Within GGA-PBEsol, the band of the bend of OH bonded to Si (mixed with the motion of the slab's own bonds; the higher in wavenumber of 2 such; one mode per cell) at the reacting site before the step O-H* + Si(nPr)Cl3 → O-Si(nPr)Cl2* + HCl on hydroxylated (101) face of α-cristobalite SiO2 with 4.9 OH nm⁻² present as single silanols (1.6 nm² surface cell) (remark: not checked against measurements; rough, from few k-points) is found to have an infrared intensity (per cell, summed over both in-plane directions) of 100 km/mol. The band of the umbrella of CH3 bonded to Ge (one mode per cell) at the reacting site after the step SiH3CH3(g) → SiH3* + CH3* (at the two atoms of one dimer (bare Ge and bare Ge)) on otherwise H-covered Si(001)-2×1 (2.4 nm² cell) was studied in r²SCAN+rVV10 (remark: not checked against measurements; this method's intensities are noisy on Si and Ge, and weak ones by twofold or more; the product may have lower forms), where its infrared intensity (per cell, field normal to the surface) equals 1.8 km/mol.